First-principles data

formula  symmetry  functional  computed offset of the absorption onset above the band gap [eV]  absorption threshold for vertical transitions at α = 10 μm⁻¹ [eV]  linear absorption coefficient (direct transitions, 589 nm) [per μm]  ideal solar cell efficiency for a 0.5 μm thick absorber with direct absorption only [%]
Ca6Sn2Ge  P-62m  r2SCAN shifted to the HSE06 gap  0.15  1.46  74  1.2
AgO  P21/c  r2SCAN shifted to the HSE06 gap  0.22  1.10  40  23.7
NaHgF$_4$  C2/m  r2SCAN shifted to the HSE06 gap  0.19  2.32  0.00  6.1
Ba2CeAg2S5  C2/m  r2SCAN+rVV10 shifted to the HSE06 gap  0.46  2.43  5.2  19.5
RbPd$_2$Se$_3$  P$\bar{3}$m1  r2SCAN+rVV10 shifted to the HSE06 gap  0.05  1.58  14  32.0
Ba$_2$BiFeS$_5$  Pnma  r2SCAN+rVV10 shifted to the HSE06 gap  0.24  2.71  0.00  13.1
Gd$_5$Co$_2$O$_{12}$  P1  r2SCAN+U shifted to the HSE06 gap  0.13  1.85  13  25.1
Co$_2$V$_3$W(PO$_4$)$_6$  P1  r2SCAN+U shifted to the HSE06 gap  0.01  4.42  0.00  12.5